| Crystal | Symmetry | Case | Method | Remark | Result |
|---|---|---|---|---|---|
| one Re atom on free-standing monolayer 1H-MoS2 with a vacancy of one Mo and all its six S neighbours | - | - | RPBE on r2SCAN+rVV10 geometries | the same calculation in r2SCAN+rVV10 missed its lab check; includes a lasting relaxation of the sheet; the empty opening is metastable; a second code binds it more weakly; a lower state that displaces an atom of the sheet isn't counted | binding energy (at its deepest site, against the free atom, positive if bound) 7.28 eV |
| one Mg atom on free-standing monolayer 1H-WSe2 with O in place of one Se of the upper face | - | - | HSE06+rVV10 on r2SCAN+rVV10 geometries | the same calculation in r2SCAN+rVV10 missed its lab check | binding energy (at its deepest site, against the free atom, positive if bound) 0.87 eV; energy relative to the free atom (at the transition state for passing through) 3.76 eV; energy relative to an adatom on the pristine sheet (at its deepest site) -0.57 eV; energy relative to an adatom on the pristine sheet (at the transition state for passing through) 4.06 eV |
| Sc adatom on freestanding O-doped divacancy graphene with 4 O atoms substituted at the vacancy edge | - | - | rev-vdW-DF2 on r2SCAN+rVV10 geometries | the same calculation in r2SCAN+rVV10 missed its lab check | binding energy (at its deepest site, against the free atom, positive if bound) 4.54 eV; energy relative to the free atom (at the transition state for passing through) -3.30 eV; energy relative to an adatom on the pristine sheet (at its deepest site) -2.99 eV; energy relative to an adatom on the pristine sheet (at the transition state for passing through) -1.75 eV |
| one Pd atom on free-standing monolayer 1H-MoSe2 with a vacancy of one Mo and three of its Se neighbours (cut from the upper face) | - | - | HSE06+rVV10 on r2SCAN+rVV10 geometries | the same calculation in r2SCAN+rVV10 missed its lab check | binding energy (at its deepest site, against the free atom, positive if bound) 4.60 eV; energy relative to the free atom (at the transition state for passing through) -4.05 eV; energy relative to an adatom on the pristine sheet (at its deepest site) -2.53 eV; energy relative to an adatom on the pristine sheet (at the transition state for passing through) -1.98 eV |
| one Cr atom on free-standing graphene with a 21.8° tilt boundary of pentagons and heptagons | - | - | r2SCAN+rVV10 | this method missed its lab check | binding energy (at its deepest site, against the free atom, positive if bound) 0.74 eV; energy relative to the free atom (at the transition state for passing through) 4.62 eV; energy relative to bulk Cr (at its deepest site) 3.01 eV; energy relative to bulk Cr (at the transition state for passing through) 8.37 eV; energy relative to an adatom on the pristine sheet (at its deepest site) -0.32 eV; energy relative to an adatom on the pristine sheet (at the transition state for passing through) 5.04 eV |
| one W atom on defect-free freestanding single-layer 1H-MoTe2 | - | - | HSE06+rVV10 on r2SCAN+rVV10 geometries | the same calculation in r2SCAN+rVV10 missed its lab check | binding energy (at its deepest site, against the free atom, positive if bound) 6.36 eV; energy relative to the free atom (at the transition state for passing through) -1.39 eV |
| pristine monolayer hexagonal BN (h-BN), free-standing, with a single silver atom on it | - | - | r2SCAN+rVV10 | this method missed its lab check | binding energy (at its deepest site, against the free atom, positive if bound) 0.29 eV; energy relative to the free atom (at the transition state for passing through) 8.49 eV; energy relative to bulk Ag (at its deepest site) 2.87 eV; energy relative to bulk Ag (at the transition state for passing through) 11.66 eV |
| Ir adatom on a free-standing InSe monolayer containing a single top-layer Se vacancy | - | - | rev-vdW-DF2 on r2SCAN+rVV10 geometries | the same calculation in r2SCAN+rVV10 missed its lab check | binding energy (at its deepest site, against the free atom, positive if bound) 7.13 eV; energy relative to the free atom (at the transition state for passing through) -4.07 eV |
| In single atom on defective free-standing 1H-MoSe2 monolayer with a four-atom vacancy (1 Mo + 3 neighbouring Se) cut from the upper side | - | - | r2SCAN+rVV10 | this method missed its lab check | binding energy (at its deepest site, against the free atom, positive if bound) 2.77 eV; energy relative to the free atom (at the transition state for passing through) -2.32 eV; energy relative to bulk In (at its deepest site) -0.12 eV; energy relative to bulk In (at the transition state for passing through) 0.33 eV; energy relative to an adatom on the pristine sheet (at its deepest site) -1.56 eV; energy relative to an adatom on the pristine sheet (at the transition state for passing through) -1.11 eV |
| one Re atom on free-standing monolayer h-BN with a six-atom hole (one ring) | - | - | r2SCAN+rVV10 | this method missed its lab check; a second code binds it more weakly | binding energy (at its deepest site, against the free atom, positive if bound) 6.49 eV |
| one Ru atom on free-standing single-layer h-BN with a tetravacancy (one N and its three neighbours) having 6 H-terminated rim atoms, one H each | - | - | RPBE on r2SCAN+rVV10 geometries | the same calculation in r2SCAN+rVV10 missed its lab check; a lower state that displaces an atom of the sheet isn't counted | binding energy (at its deepest site, against the free atom, positive if bound) 0.40 eV; energy relative to an adatom on the pristine sheet (at its deepest site) -0.06 eV |
| one Zn atom on free-standing graphene with a divacancy rebuilt as three pentagons and three heptagons | - | - | RPBE on r2SCAN+rVV10 geometries | the same calculation in r2SCAN+rVV10 missed its lab check | binding energy (at its deepest site, against the free atom, positive if bound) -0.11 eV; energy relative to the free atom (at the transition state for passing through) 5.80 eV; energy relative to an adatom on the pristine sheet (at its deepest site) 0.01 eV; energy relative to an adatom on the pristine sheet (at the transition state for passing through) 5.70 eV |
| copper | #225 | Zn_Cu-N_i pair, 4.02 Å pair in a 108-site cell, 1 host atom common to both first shells, N–Cu coordination number 6 | PBEsol on rescaled r2SCAN geometries | not checked against measurements | binding energy (positive if they attract) 0.005 eV |
| pristine monolayer hexagonal BN (h-BN), free-standing, with a single sodium atom on it | - | - | RPBE on r2SCAN+rVV10 geometries | the same calculation in r2SCAN+rVV10 missed its lab check | binding energy (at its deepest site, against the free atom, positive if bound) -0.02 eV; energy relative to the free atom (at the transition state for passing through) 9.03 eV |
| Mo adatom on a free-standing 1H-MoTe2 monolayer with a V_Te2 column vacancy (top and bottom Te of the same column missing) | - | - | HSE06+rVV10 on r2SCAN+rVV10 geometries | the same calculation in r2SCAN+rVV10 missed its lab check | binding energy (at its deepest site, against the free atom, positive if bound) 4.53 eV; energy relative to an adatom on the pristine sheet (at its deepest site) -3.36 eV |
| Cr single atom on defective free-standing 1H-MoS2 monolayer with a four-atom vacancy (1 Mo + 3 neighbouring S) cut from the upper side | - | - | RPBE on r2SCAN+rVV10 geometries | the same calculation in r2SCAN+rVV10 missed its lab check | binding energy (at its deepest site, against the free atom, positive if bound) 4.22 eV; energy relative to the free atom (at the transition state for passing through) -4.12 eV; energy relative to an adatom on the pristine sheet (at its deepest site) -3.38 eV; energy relative to an adatom on the pristine sheet (at the transition state for passing through) -3.29 eV |
| one Ni atom on free-standing monolayer 1H-MoS2 with one S vacancy in the upper face, at 4% biaxial tension | - | - | r2SCAN+rVV10 | this method missed its lab check | binding energy (at its deepest site, against the free atom, positive if bound) 4.43 eV; energy relative to the free atom (at the transition state for passing through) -2.30 eV; energy relative to bulk Ni (at its deepest site) 0.42 eV; energy relative to bulk Ni (at the transition state for passing through) 2.55 eV; energy relative to an adatom on the pristine sheet (at its deepest site) -1.00 eV; energy relative to an adatom on the pristine sheet (at the transition state for passing through) 1.14 eV |
| Ga adatom on freestanding O-doped divacancy graphene with 4 O atoms substituted at the vacancy edge | - | - | RPBE on r2SCAN+rVV10 geometries | the same calculation in r2SCAN+rVV10 missed its lab check | binding energy (at its deepest site, against the free atom, positive if bound) 0.45 eV; energy relative to the free atom (at the transition state for passing through) 1.31 eV; energy relative to an adatom on the pristine sheet (at its deepest site) 0.03 eV; energy relative to an adatom on the pristine sheet (at the transition state for passing through) 1.79 eV |
| Li single atom + V_S(top) in free-standing 1T-PtS2 monolayer | - | - | r2SCAN+rVV10 | this method missed its lab check | binding energy (at its deepest site, against the free atom, positive if bound) 3.01 eV; energy relative to the free atom (at the transition state for passing through) -1.06 eV; energy relative to bulk Li (at its deepest site) -1.38 eV; energy relative to bulk Li (at the transition state for passing through) 0.56 eV; energy relative to an adatom on the pristine sheet (at its deepest site) -0.77 eV; energy relative to an adatom on the pristine sheet (at the transition state for passing through) 1.17 eV |
| In adatom on a free-standing 1H-MoS2 monolayer with a V_S2 column vacancy (top and bottom S of the same column missing) | - | - | RPBE on r2SCAN+rVV10 geometries | the same calculation in r2SCAN+rVV10 missed its lab check | binding energy (at its deepest site, against the free atom, positive if bound) 1.75 eV; energy relative to the free atom (at the transition state for passing through) 3.17 eV; energy relative to an adatom on the pristine sheet (at its deepest site) -1.08 eV; energy relative to an adatom on the pristine sheet (at the transition state for passing through) 3.84 eV |
| one Rh atom on a free-standing octahedral (1T) ZrS2 monolayer missing one S atom from the upper face and a nearest S atom from the lower face | - | - | r2SCAN+rVV10 | this method missed its lab check; the empty opening is metastable | binding energy (at its deepest site, against the free atom, positive if bound) 6.08 eV; energy relative to the free atom (at the transition state for passing through) -4.84 eV; energy relative to bulk Rh (at its deepest site) -0.29 eV; energy relative to bulk Rh (at the transition state for passing through) 0.95 eV; energy relative to an adatom on the pristine sheet (at its deepest site) -1.55 eV; energy relative to an adatom on the pristine sheet (at the transition state for passing through) -0.31 eV |
| one Mo adatom on freestanding perfect 1H-WSe2 monolayer with the in-plane lattice expanded by 4% biaxially | - | - | RPBE on r2SCAN+rVV10 geometries | the same calculation in r2SCAN+rVV10 missed its lab check | binding energy (at its deepest site, against the free atom, positive if bound) 2.50 eV |
| copper dialuminide | #140 | Ti_Al-H_i pair, θ phase structure, 96-site supercell, 3.87 Å apart, sharing 1 host neighbour, H beside 2 Al | PBEsol on rescaled r2SCAN geometries | not checked against measurements; the interaction reaches far, so further shells and periodic images may matter | binding energy (positive if they attract) 0.114 eV |
| Sn single atom + V_S(top) in free-standing 1T-ZrS2 monolayer | - | - | RPBE on r2SCAN+rVV10 geometries | the same calculation in r2SCAN+rVV10 missed its lab check | binding energy (at its deepest site, against the free atom, positive if bound) 2.38 eV; energy relative to the free atom (at the transition state for passing through) 0.86 eV; energy relative to an adatom on the pristine sheet (at its deepest site) -0.29 eV; energy relative to an adatom on the pristine sheet (at the transition state for passing through) 2.95 eV |